Calculated properties

Within LAK + Landauer transport, intergranular Cu in hcp Ru (Σ7 (0001) twist boundary) (substituting for Ru, 0.75 solute atoms per nm²) (remark: the same calculation in r2SCAN missed its lab check on pure metals' clean boundaries; may not be converged) is found to have a solute contribution to the specific grain boundary resistance of 0.007 fΩ m², an AR of 0.640 fΩ m², an average electron reflection coefficient of 52.0 % and a ballistic Landauer conductance per unit area of 0.8125 ×10¹⁵ S/m².
antipolar orthorhombic (Pbca) ZrO2 with Ti on 6.25% of the cation sites (clamped to the polar phase's (001) plane at -1% biaxial strain, in its own lowest orientation, one quasi-random Zr30Ti2O64 cell) was studied in PBEsol (remark: not checked against measurements), where its shortest axis of the pseudocubic unit cell equals 4.980 Å, its intermediate pseudo-cubic cell parameter equals 5.076 Å and its longest pseudocubic lattice constant equals 5.196 Å.
An O atom (neighbours Ga at 1.79 Å (which has 3 O), Zn at 1.94 Å (4 O), Zn at 1.96 Å (4 O); 3.13 Å from the defect) at an O vacancy (charge +1; the missing O was bonded to 1 Ga and 2 Zn; nearest metals Ga at 1.9 Å, Zn at 2.2 Å, Zn at 2.3 Å, Zn at 3.3 Å and Zn at 3.4 Å) in amorphous Ga-Zn oxide (Ga:Zn = 1:2) was studied in r2SCAN (remark: not checked against measurements; a learned potential made the glass; this form is never the stable one in HSE06), where its ¹⁷O isotropic hyperfine coupling constant equals -41.1 MHz, its ¹⁷O hyperfine tensor eigenvalue closest to zero equals -31.6 MHz, its principal ¹⁷O hyperfine coupling constant of intermediate magnitude equals -31.9 MHz and its principal ¹⁷O hyperfine coupling constant of largest magnitude equals -59.8 MHz.
a single Ru atom adsorbed on the pristine β-Si3N4(0001) surface was studied in PBEsol (remark: the same calculation in r2SCAN+rVV10 missed its lab check on metal adatoms; the surface is metastable, as it has a lower form), where its ΔE_ads from the free atom (negative = exothermic) equals -6.132 eV.
*SiI3OCH(CH2N(CH3)2)(CH3) dissociation to *dmap + *SiI3 on the Si termination of NiSi2(111) (dmap: 1-dimethylamino-2-propoxide) was studied in harmonic transition-state theory on RPBE//rev-vdW-DF2 (remark: only an estimate, as no saddle converged; the reactant is unbound in this method, so this means little), where its log10(kf/s⁻¹) at 200 °C equals 7.6, its log10(kf/s⁻¹) at 300 °C equals 8.6 and its log10(kf/s⁻¹) at 400 °C equals 9.2.
Within transition-state theory on rev-vdW-DF2//r²SCAN+rVV10, the reaction O-[C3H9Si]* + MoOF4 → O-MoOF3* + [C3H9Si]F at a full inhibitor layer of (dimethylamino)trimethylsilane (bound by SiMe3(NMe2) + H* → SiC3H9* + C2H7N; 2.7 per nm²) on amorphous Al2O3 film surface with an areal OH density of 7.2/nm² (1.11 nm² cell, gas at 10 Pa) (remark: not checked against measurements; an unconfirmed saddle; one patch of a glass that a learned potential made; the slab has a lower form; with estimated vibrations) is found to have a log10 of the forward rate constant from the adsorbed state (s⁻¹) at 400 °C of 4.7.
An F atom (bonded to Hf of the surface; accepting an H bond from O; one of 2 alike) of reacted F2 (split into 2 × F (on Hf)) on hydroxylated monoclinic HfO2(-111), with 2.3 terminal OH and 2.3 bridging OH per nm² (coverage 0.76 per nm²) was studied in PBEsol ΔSCF on r²SCAN+rVV10 geometries (remark: not checked against measurements; other products may be lower), where its F 1s BE shift (reference: F attached to F in F2 vapor) equals -7.60 eV.
The point defect Rh_Zr in monoclinic ZrO2 (P21/c, no. 14) (net spin 1 μB at charge -2 and 0 μB at charge -3) was studied in HISS (remark: one charge is never the lowest (negative U); the host also self-traps holes; such values missed their lab check), where its vertical photoluminescence energy for hole capture at charge -3 equals 3.87 eV and its vertical optical ionization energy, hole to the valence band, initial charge state -2 equals 5.80 eV.
Within r2SCAN, a Zn atom (bonded to 4 O at 1.91 to 2.03 Å) in InGaZnO4 (amorphous, low density, 5.24 g/cm³) (defect-free, quenched sample 5) (remark: such values missed their lab check; a learned potential made the glass) is found to have a ⁶⁷Zn C_Q of 34.9 MHz and an asymmetry parameter η of the electric field gradient tensor of 0.11.
Within r2SCAN, P42/nmc-phase Hf0.5Zr0.5O2 with 6.25% La and 6.25% Sc cation substitution, compensated by vacancies on 3.12% of the O sites (stress-free, one quasi-random Hf14Zr14La2Sc2O62 cell) (remark: not checked against measurements) is found to have a shortest axis of the pseudocubic unit cell of 5.127 Å, an intermediate pseudo-cubic cell parameter of 5.134 Å and a longest pseudocubic lattice constant of 5.176 Å.
Within r²SCAN+rVV10, one Sb atom on free-standing monolayer 1T-ZrS2 with two S vacancies, one in each face and as close as they can be (where it lands) (remark: the spin state depends on the k-mesh) is found to have a local magnetic moment on the Sb atom from Hirshfeld partitioning of 0.00 μ_B and a net spin magnetization of 1 μ_B.
Within r²SCAN + defect scattering theory, the point defect Ti_Si in titanium silicide TiSi2 (Fddd, no. 70) (with a the shortest axis and c the longest) (remark: not checked against measurements) is found to have an orientationally averaged specific residual resistivity (dilute limit) of 26.7 μΩ cm per at.%, a specific residual resistivity along the a axis (dilute limit) of 26.0 μΩ cm per at.%, a specific residual resistivity along the b axis (dilute limit) of 28.9 μΩ cm per at.% and a dilute-limit defect resistivity per at.% for current along c of 25.3 μΩ cm per at.%.